Calculated properties

Within r2SCAN-D4//ωB97X-D3(BJ), an intermediate of the gas-phase oxidative addition Rh(MeCp) + GeH4 → RhH(GeH3)(MeCp) (multiplicity = 3, bonds present: both old and new) (remark: not checked against measurements) is found to have an enthalpy at 298 K relative to the separated reactants of -150.3 kJ/mol. the reactant complex of the gas-phase reaction MoH2Cp2 + Si(OCH3)(OSiH3)3 → MoH(CH3O)Cp2 + SiH(OSiH3)3 (singlet; second reactant: a molecular model of a methoxy group; surface modeled: silica) was studied in PBE0-D3(BJ)//ωB97X-D3(BJ) (remark: not checked against measurements), where its enthalpy at 298 K relative to the separated reactants equals -32.4 kJ/mol. the pre-reaction complex of the gas-phase ligand exchange MoH(O)₂Cl + AlH₃ → MoH₂(O)₂ + AlH₂Cl (2S+1 = 1) was studied in ωB97M-V//ωB97X-D3(BJ) (remark: not checked against measurements), where its enthalpy at 298 K relative to the separated reactants equals -94.6 kJ/mol. Within ωB97M-V//ωB97X-D3(BJ), an intermediate in the gas-phase ligand-exchange reaction WH₂Cl₄ + BH₃ → WH₃Cl₃ + BH₂Cl (singlet state, old and new bonds both present) (remark: not checked against measurements) is found to have an enthalpy at 298 K relative to the separated reactants of -121.2 kJ/mol. the reactant-side complex (gas-phase insertion, ReCl₅ + SiH₂ → Re(SiH₂Cl)Cl₄) (triplet spin state) was studied in r2SCAN-D4//ωB97X-D3(BJ) (remark: not checked against measurements; strong spin-orbit coupling is left out), where its enthalpy at 298 K relative to the separated reactants equals -121.7 kJ/mol. Within PBE0-D3(BJ)//ωB97X-D3(BJ), the reactant complex of the gas-phase protolysis AlH(CH₃)₂ + CH₃C(O)OH → AlH(CH₃C(O)O)(CH₃) + CH₄ (2S+1 = 1) (remark: not checked against measurements) is found to have an enthalpy at 298 K relative to the separated reactants of -94.4 kJ/mol. an intermediate of the gas-phase ligand exchange Ir(CH2CHCHCH2)Cp + AlCl3 → Ir(CH2CHCHCH2)Cl + AlCpCl2 (singlet state, old and new bonds both present) was studied in PBE0-D3(BJ)//ωB97X-D3(BJ) (remark: not checked against measurements), where its enthalpy at 298 K relative to the separated reactants equals -6.8 kJ/mol. Within PW6B95-D3(BJ)//ωB97X-D3(BJ), an intermediate of the gas-phase ligand exchange WH3Cl2 + AlH3 → WH4Cl + AlH2Cl (doublet, with both the old and the new bonds) (remark: not checked against measurements; strong spin-orbit coupling is left out) is found to have an enthalpy at 298 K relative to the separated reactants of -150.5 kJ/mol. Within ωB97M-V//ωB97X-D3(BJ), the complex of TaH₂F₃ with SiH₃F formed when TaHF₄ and SiH₄ exchange ligands in the gas phase (2S+1 = 1) (remark: not checked against measurements) is found to have an enthalpy at 298 K relative to the separated reactants of 29.4 kJ/mol. Within PW6B95-D3(BJ)//ωB97X-D3(BJ), the reactant-side complex (gas-phase insertion, ReCl₅ + SiCl₂ → Re(SiCl₃)Cl₄) (triplet spin state) (remark: not checked against measurements; strong spin-orbit coupling is left out) is found to have an enthalpy at 298 K relative to the separated reactants of -53.8 kJ/mol. Within PBE0-D3(BJ)//ωB97X-D3(BJ), the reactant complex of the gas-phase silylation Ni(tmeda)Cl2 + SiHCl3 → Ni(SiCl3)(tmeda)Cl + HCl (triplet; tmeda: tetramethylethylenediamine) (remark: not checked against measurements) is found to have an enthalpy at 298 K relative to the separated reactants of -22.5 kJ/mol. the product complex of the gas-phase ligand exchange Sn(CH3)4 + BH3 → SnH(CH3)3 + BH2CH3 (singlet) was studied in ωB97M-V//ωB97X-D3(BJ) (remark: not checked against measurements), where its enthalpy at 298 K relative to the separated reactants equals -70.3 kJ/mol. Within PBE0-D3(BJ)//ωB97X-D3(BJ), the product complex of the gas-phase ligand exchange SiHI2CH3 + Al(CH3)3 → SiI2(CH3)2 + AlH(CH3)2 (singlet) (remark: not checked against measurements) is found to have an enthalpy at 298 K relative to the separated reactants of -53.9 kJ/mol. Within PBE0-D3(BJ)//ωB97X-D3(BJ), the reactant complex of the gas-phase oxidative addition Ru(Me-amd)2(CO) + N2H4 → Ru(Me-amd)2(NH2)2(CO) (singlet; Me-amd: N,N'-dimethylacetamidinate) (remark: not checked against measurements) is found to have an enthalpy at 298 K relative to the separated reactants of -112.8 kJ/mol. the pre-reaction complex for the gas-phase abstraction reaction Ga(C₂H₅)₃ + CF₃ → Ga(CH₃CH)(C₂H₅)₂ + CHF₃ (doublet state) was studied in ωB97M-V//ωB97X-D3(BJ) (remark: not checked against measurements), where its enthalpy at 298 K relative to the separated reactants equals -77.9 kJ/mol. Within r2SCAN-D4//ωB97X-D3(BJ), the complex of VOCl₂I with AlClI₂ formed when VOCl₃ and AlI₃ exchange ligands in the gas phase (2S+1 = 1) (remark: not checked against measurements) is found to have an enthalpy at 298 K relative to the separated reactants of -87.5 kJ/mol. Within r2SCAN-D4//ωB97X-D3(BJ), the pre-reaction complex of the gas-phase ligand exchange SnHCl₃ + BH₃ → SnH₂Cl₂ + BH₂Cl (2S+1 = 1) (remark: not checked against measurements) is found to have an enthalpy at 298 K relative to the separated reactants of -63.3 kJ/mol. the product complex of the gas-phase ligand exchange Sc(N(CH3)2)3 + Al(CH3)3 → Sc(N(CH3)2)2(CH3) + Al(N(CH3)2)(CH3)2 (2S+1 = 1) was studied in PBE0-D3(BJ)//ωB97X-D3(BJ) (remark: not checked against measurements), where its enthalpy at 298 K relative to the separated reactants equals -222.6 kJ/mol. Within ωB97M-V//ωB97X-D3(BJ), the complex of Pt(CH₃)₂(CO)₂ with Al(CH₃)₂Cl formed when Pt(CH₃)Cl(CO)₂ and Al(CH₃)₃ exchange ligands in the gas phase (2S+1 = 1) (remark: not checked against measurements) is found to have an enthalpy at 298 K relative to the separated reactants of -122.5 kJ/mol. Within PBE0-D3(BJ)//ωB97X-D3(BJ) (ωB97X-V for some structures), the reactant complex of the gas-phase oxidative addition Ru(cymene) + HBr → RuH(cymene)Br (triplet; cymene: p-cymene) (remark: not checked against measurements) is found to have an enthalpy at 298 K relative to the separated reactants of -62.3 kJ/mol. Within PW6B95-D3(BJ)//ωB97X-D3(BJ), the product complex of the gas-phase ligand exchange MoO2(acac)2 + AlCl3 → MoO2(acac)Cl + Al(acac)Cl2 (singlet; acac: acetylacetonate) (remark: not checked against measurements) is found to have an enthalpy at 298 K relative to the separated reactants of -202.2 kJ/mol. Within ωB97M-V//ωB97X-D3(BJ), the pre-reactive complex for the oxidative addition reaction RhCl(CO)₂ + H₂S → RhH(SH)Cl(CO)₂ in the gas phase (2S+1 = 1) (remark: not checked against measurements) is found to have an enthalpy at 298 K relative to the separated reactants of -109.2 kJ/mol. Within ωB97M-V//ωB97X-D3(BJ), the reactant complex of the gas-phase ligand exchange Ru(acac)2(CO)2 + AlCl3 → Ru(acac)Cl(CO)2 + Al(acac)Cl2 (singlet; acac: acetylacetonate) (remark: not checked against measurements) is found to have an enthalpy at 298 K relative to the separated reactants of -148.9 kJ/mol. Within PBE0-D3(BJ)//ωB97X-D3(BJ), the pre-reactive complex for gas-phase oxygen atom transfer, RhCl(PF₃)₂ + N₂O -> RhOCl(PF₃)₂ + N₂ (2S+1 = 1) (remark: not checked against measurements) is found to have an enthalpy at 298 K relative to the separated reactants of -46.0 kJ/mol.